DFT results

DFT-PBEsol run on TiIrO4 (Cmmm), Rh substituting for Ir, 1 in 4 finished: density of states within about 0.4 eV of the Fermi level = 0.362 states/eV per atom
DFT-r2SCAN run on monoclinic CaMn2Si4O12 (#5) finished: density of states within about 0.4 eV of the Fermi level = 0.017 states/eV per atom, largest spin moment on one atom = 3.289 μB, spin polarisation near the Fermi level = 100 %
DFT-PBE run on tetragonal KBi2 (#141), strontium replacing potassium, 25% Sr doping, +3.6% biaxial strain in the (001) plane (remark: doubtful) finished: density of states within about 0.4 eV of the Fermi level = 0.436 states/eV per atom
PW91 run on monoclinic Ba2Pd7Hg3O14 (#12), neutral interstitial mercury, supercell of 26 atoms finished: density of states within about 0.4 eV of the Fermi level = 0.302 states/eV per atom
DFT-PBEsol run on rock-salt hafnium nitride, sulfur replacing nitrogen, substitution level 1/16 finished: density of states within about 0.4 eV of the Fermi level = 0.296 states/eV per atom
DFT-PBEsol run on Ag3Al5 (Amm2), neutral Al vacancy (site 1 of 4), 32-atom cell finished: density of states within about 0.4 eV of the Fermi level = 0.335 states/eV per atom
DFT-PBEsol run on AlB2-type vanadium diboride finished: density of states within about 0.4 eV of the Fermi level = 0.402 states/eV per atom
DFT-r2SCAN run on A15 Mo3Ge, neutral vacant germanium site, supercell of 32 atoms finished: density of states within about 0.4 eV of the Fermi level = 0.460 states/eV per atom
DFT-PBE run on cubic Mo3Fe3N (#227), neutral vacant iron site (12-fold site), supercell of 28 atoms (remark: not the ground state; doubtful) finished: density of states within about 0.4 eV of the Fermi level = 1.028 states/eV per atom, spin polarisation near the Fermi level = 5.78 %, net spin moment of the cell = 11.72 μB, largest spin moment on one atom = 1.734 μB
DFT-r2SCAN run on ReRuB4 (P-6m2), Mn substituting for Ru, 1 in 4 finished: density of states within about 0.4 eV of the Fermi level = 0.198 states/eV per atom
DFT-r2SCAN run on trigonal In2GaTe2Se (#156) finished: density of states within about 0.4 eV of the Fermi level = 0.377 states/eV per atom
DFT (LDA) run on NiAs-type chromium monotelluride (11-20) surface (#194), film 8.1 angstroms in thickness finished: density of states within about 0.4 eV of the Fermi level = 0.788 states/eV per atom, spin polarisation near the Fermi level = 24.86 %, largest spin moment on one atom = 3.325 μB